Formula  System  Theory  Remark  Activation barrier relative to the adsorbed state [eV]  Reverse barrier from the adsorbed products [eV]  Effective energy barrier including the desorption step (largest climb from any state to any later state) [eV]
SiO2(101) surface (α-cristobalite) bearing 4.9 OH/nm² as single silanols  reaction O-H* + Co(acac)2 → O-Co(acac)* + Hacac (first ligand exchange), 1.63 nm² cell  HSE06-D3(BJ)//r2SCAN+rVV10  r2SCAN+rVV10 missed its lab check on barriers  0.40  0.01  1.49